First-principles data

At the DFT (PBE) level, Hf<sub>3</sub>TiSi<sub>8</sub> (No. 21) shows a density of states within about 0.4 eV of the Fermi level of 0.326 states/eV per atom.